Simulation summary

Q: What does hybrid DFT (HSE06) give for a neutral vacant gallium site in Sc₂GaAl₂N₅ (space group Imm2) (50-atom supercell)?
A: The calculated widest gap near the Fermi level is 0.940 eV, the calculated gap between filled and empty levels is 0.794 eV, the net spin moment of the cell is 3 μB and the largest spin moment on one atom is 0.658 μB.

Task: estimate the r2SCAN+D4 result for Cl substituting for O in BaP2O4H4 (space group Ccce) (1 in 16).
Answer: calculated widest gap near the Fermi level 2.026 eV and calculated gap between filled and empty levels 1.711 eV

Task: estimate the hybrid DFT (HSE06) result for a neutral vacant aluminum site (site 2 of 3) in ScAlN₂ (space group P4mm) (48-atom supercell) (remark: doubtful: the moment doesn't fit the electron count, so bands are partly filled on this k-mesh).
Answer: calculated widest gap near the Fermi level 0.545 eV, calculated gap between filled and empty levels 0.000 eV, net spin moment of the cell 2 μB and largest spin moment on one atom 0.487 μB

Q: What does DFT (r2SCAN) give for a neutral Te vacancy in ZnAl2Se3Te (space group P1) (35-atom cell)?
A: The calculated widest gap near the Fermi level is 2.378 eV and the calculated gap between filled and empty levels is 2.378 eV.

Task: estimate the DFT (r2SCAN) result for wolframite-type FeVO₄ (remark: not the ground state).
Answer: calculated widest gap near the Fermi level 0.853 eV and calculated gap between filled and empty levels 0.853 eV
Experiment gives FeVO4 (phase I, P-1) a band gap of 2.1 eV.

Q: What does evGW0@r2SCAN give for HfTi₃O₈ (space group Cm)?
A: The calculated widest gap near the Fermi level is 4.446 eV and the calculated gap between filled and empty levels is 4.446 eV.

Task: estimate the hybrid DFT (HSE06) result for Sb substituting for Te (site 3 of 4) in Mg3Zn5Se4Te4 (space group Pm) (1 in 8).
Answer: calculated widest gap near the Fermi level 1.520 eV and calculated gap between filled and empty levels 0.000 eV

Task: estimate the WC result for Pb substituting for Ag (3-fold site) in Ag3SiF7 (space group Cm) (1 in 9).
Answer: calculated widest gap near the Fermi level 1.226 eV and calculated gap between filled and empty levels 0.000 eV

Task: estimate the hybrid DFT (HSE06) result for Si substituting for P (site 2 of 3) in In3Ga4P3As4 (space group Cm) (1 in 9) (remark: doubtful).
Answer: calculated widest gap near the Fermi level 0.636 eV

Q: What does r2SCANh give for a neutral vacant oxygen site (site 3 of 4) in MgCu₂P₂O₈ (space group C2) (52-atom supercell)?
A: The calculated widest gap near the Fermi level is 2.094 eV, the calculated gap between filled and empty levels is 0.176 eV, the net spin moment of the cell is 6 μB and the largest spin moment on one atom is 0.772 μB.

Task: estimate the DFT (r2SCAN) result for a germanium substitutional on antimony in LiCa₃SbO₆ (space group R3̄c) (1 out of 4).
Answer: calculated widest gap near the Fermi level 4.402 eV and calculated gap between filled and empty levels 0.000 eV

Q: What does DFT (PBEsol) give for a neutral Sn interstitial in SnZnO2 (space group Pm) (32-atom cell)?
A: The calculated widest gap near the Fermi level is 0.342 eV and the calculated gap between filled and empty levels is 0.342 eV.

Q: What does PBEsol0 give for a chlorine substitutional on fluorine in SnFBr (space group P2₁/m) (1 out of 12)?
A: The calculated widest gap near the Fermi level is 4.063 eV and the calculated gap between filled and empty levels is 4.063 eV.

Q: What does GFN1-xTB (tight binding) give for Zn substituting for B in wurtzite BP (space group P63mc) (1 in 36)?
A: The calculated widest gap near the Fermi level is 2.136 eV and the calculated gap between filled and empty levels is 0.000 eV.
Experimentally, undoped BP (phase not stated) has a band gap of 2.1 eV (approximate value).

Q: What does DFT (PBEsol) give for Mn substituting for Se (3-fold site) in Bi2Se3O10 (space group C2/c) (1 in 6)?
A: The calculated widest gap near the Fermi level is 1.540 eV and the calculated gap between filled and empty levels is 1.540 eV.

Task: estimate the DFT (r2SCAN) result for a neutral S vacancy (6-fold site) in a sheet of CaBi2S4 (28-atom cell).
Answer: calculated widest gap near the Fermi level 0.865 eV and calculated gap between filled and empty levels 0.175 eV

Q: What does TM give for WMo₃Se₂Te₆ (space group Cm)?
A: The calculated widest gap near the Fermi level is 0.599 eV and the calculated gap between filled and empty levels is 0.599 eV.

Q: What does hybrid DFT (HSE06) give for an arsenic substitutional on tellurium (next to 3 Cd and 1 Hg) in MgCdHg₃Te₅ (space group Cm) (1 out of 15)?
A: The calculated widest gap near the Fermi level is 0.487 eV and the calculated gap between filled and empty levels is 0.000 eV.

Task: estimate the hybrid DFT (HSE06) result for a scandium substitutional on titanium in baddeleyite-type TiO₂ (1 out of 8) (remark: doubtful: the run may have ended in a false, metastable or unconverged electronic or spin state).
Answer: calculated widest gap near the Fermi level 3.815 eV and calculated gap between filled and empty levels 0.000 eV
In the lab, undoped TiO2 (phase not stated) shows a band gap of 3.2 eV (pure).

Task: estimate the DD-PBE0 result for PdSnS4 (space group C2/m).
Answer: calculated widest gap near the Fermi level 0.919 eV and calculated gap between filled and empty levels 0.919 eV

Task: estimate the DFT (r2SCAN) result for BaAgSbSe3 (space group P21/m).
Answer: calculated widest gap near the Fermi level 0.851 eV and calculated gap between filled and empty levels 0.851 eV

Task: estimate the PBE0 result for a hafnium substitutional on titanium in ZnTiF₆ (space group P3̄1c) (1 out of 6).
Answer: calculated widest gap near the Fermi level 7.544 eV and calculated gap between filled and empty levels 7.544 eV

Task: estimate the DFT (r2SCAN) result for Sc₂In₃N₅ (space group R3m).
Answer: calculated widest gap near the Fermi level 1.141 eV and calculated gap between filled and empty levels 1.141 eV

Q: What does mBEEF give for a mercury substitutional on copper in Cu₂InGaS₄ (space group I4̄2m) (1 out of 8)?
A: The calculated widest gap near the Fermi level is 0.434 eV and the calculated gap between filled and empty levels is 0.000 eV.

Task: estimate the optB88-vdW result for a neutral vacant indium site (site 2 of 3) in In₃Ga₅P₇As (space group Cm) (32-atom supercell).
Answer: calculated widest gap near the Fermi level 0.642 eV and calculated gap between filled and empty levels 0.000 eV

Q: What does hybrid DFT (HSE06) give for Ga₃As₂Sb (space group R3)?
A: The calculated widest gap near the Fermi level is 0.459 eV and the calculated gap between filled and empty levels is 0.459 eV.

Task: estimate the r2SCANh result for RbNiC₂N₂Br (space group I4/mmm).
Answer: calculated widest gap near the Fermi level 2.931 eV, calculated gap between filled and empty levels 2.931 eV and largest spin moment on one atom 1.643 μB

Task: estimate the DFT (r2SCAN) result for RbLiAg₂Br₄ (space group I222).
Answer: calculated widest gap near the Fermi level 2.013 eV and calculated gap between filled and empty levels 2.013 eV

Task: estimate the B1WC result for CsMg₄P₂As (space group P4/mmm).
Answer: calculated widest gap near the Fermi level 1.996 eV and calculated gap between filled and empty levels 1.996 eV

Q: What does PBE0 give for a magnesium substitutional on beryllium in BeCdSn₂As₄ (space group I4̄2m) (1 out of 5)?
A: The calculated widest gap near the Fermi level is 1.294 eV and the calculated gap between filled and empty levels is 1.294 eV.

Task: estimate the DFT (PBEsol) result for a neutral interstitial hydrogen atom in YLuGe₂O₇ (space group C2) (33-atom supercell).
Answer: calculated widest gap near the Fermi level 3.524 eV and calculated gap between filled and empty levels 0.000 eV

Task: estimate the r2SCAN+SOC result for In substituting for Y in Y3ScO6 (space group R-3) (1 in 12).
Answer: calculated widest gap near the Fermi level 4.529 eV and calculated gap between filled and empty levels 4.529 eV